DFT-PBE gives Rb₂CuVS₄ (space group No. 70) a net spin moment of 0.00 Bohr magnetons per atom.

r2SCANh predicts that BC8N (space group Imm2) has a net spin moment of 0.00 Bohr magnetons per atom.

DFT-r2SCAN predicts that Rh₃Pd₃Sn₂Ge (space group No. 189) has a net spin moment of 0.00 Bohr magnetons per atom.

DFT-r2SCAN gives CaOs₂B₂ (space group No. 43) a net spin moment of 0.00 Bohr magnetons per atom.

DFT-r2SCAN predicts that RbNa₂LiBe₂F₈ (space group No. 164) has a net spin moment of 0.00 Bohr magnetons per atom.

DFT-PBE gives KAg₂VS₄ (space group No. 121) a net spin moment of 0.00 Bohr magnetons per atom.

DFT-r2SCAN gives La₂MnFeSi₂ (space group No. 115) (remark: the magnetic order is undecided) a net spin moment of 0.18 Bohr magnetons per atom.

DFT-PBE predicts that Pr₂BeSi₂B₃ (space group No. 65) (remark: 4f moments left out) has a net spin moment of 0.00 Bohr magnetons per atom.